DFT results

Compound, Space group, Case, Theory, Remark, Defect formation energy [eV]
Ca2RhPd3Ge4, P-4m2, "neutral Rh vacancy, 40-atom cell, from the pure elements", GGA-PBEsol, -, 2.1
Nb₃Mn₅Co₃Al intermetallic, P3m1, "V(Mn)[0] defect (next to 3 Co, 3 Mn and 6 Nb), 36-atom supercell, referenced to the pure elements", r²SCAN, "doubtful: the cells may be in different spin or electronic states, so their differences needn't come from the stated change", -0.7
Sr₂InRh₃Sn₄ intermetallic, P4̄m2, "V(Sn)[0] defect (site 2 of 3), 30-atom supercell, referenced to the pure elements", r²SCAN+SOC, doubtful: it includes the strain energy of another functional's geometry, 2.4
In₂NAs, Pmc2₁, "V(In)[0] defect (site 1 of 2), 32-atom supercell, referenced to the pure elements", HSE, doubtful: it includes the strain energy of another functional's geometry, 4.2
ordered AlAs₀.₆Sb₀.₄, R3m, "V(As)[0] defect (site 2 of 3), 40-atom supercell, referenced to the pure elements", r²SCAN, -, 4.2
MgLi₂GeTe₄, I4̄, "Cuᵢ[0] defect, 32-atom supercell, referenced to the pure elements", MACE-MPA-0 (machine-learned potential), -, 0.3
indium gallium antimonide (In₆GaSb₇), P1, "V(Sb)[0] defect (site 1 of 7), 28-atom supercell, referenced to the pure elements", GGA-PBEsol, -, 2.4
zirconium titanium nitride (Zr₅TiN₆), P3̄m1, "Ti(Zr)[0] defect (site 1 of 3), 36-atom supercell, referenced to the pure elements", GGA-PBEsol, -, 0.3
ordered Cd₀.₂₅Hg₀.₅Zn₀.₂₅Te, P4̄m2, "Hg(Zn)[0] defect, 32-atom supercell, referenced to the pure elements", PET-OMAD-S+D3(BJ) (machine-learned potential), -, 0.5
AgRbSiF₆, P312, "Oᵢ[0] defect, 27-atom supercell, referenced to the pure elements", HSE, doubtful: it includes the strain energy of another functional's geometry, 2.3
gold tin antimonide (Au₅Sn₂Sb₂), C2/m, "V(Sn)[0] defect, 27-atom supercell, referenced to the pure elements", r²SCAN, -, 0.6
CuLaCaSSe₂, Cmcm, "V(S)[0] defect, 36-atom supercell, referenced to the pure elements", HSE, doubtful: it includes the strain energy of another functional's geometry, 4.4